Calculated properties

triclinic Mg3Ga8Se9S6 in P1, element: Mg
functional: a learned potential, harmonic, on a structure that the potential relaxed and DFT didn't
MLIP-predicted lowest ω_opt(Γ) (< 0 if imaginary): 38 cm-1
ω_max(Γ) (MLIP, no LO-TO splitting): 424 cm-1
lowest cell-doubling zone-boundary phonon frequency (MLIP, imaginary modes shown as negative): 20 cm-1
frequency of the most unstable phonon mode with a machine-learned interatomic potential (negative, or 0 if all modes are stable): 0 cm-1
highest phonon wavenumber calculated with a machine-learning force field: 436 cm-1
MLIP-predicted mean phonon wavenumber: 199 cm-1